## Mn2NiIr9 (P4/mmm)
DFT (r2SCAN) results
Mn 3d projected DOS at the Fermi level (states/eV per Mn atom): 0.60
Ni 3d projected DOS at the Fermi level (states/eV per Ni atom): 0.59
Ir 5d projected DOS at the Fermi level (states/eV per Ir atom): 0.91

## Zr2Cr2Ge2C (C2/m)
DFT (r2SCAN) results
max. atomic-sphere spin moment m_s: 1.72 μ_B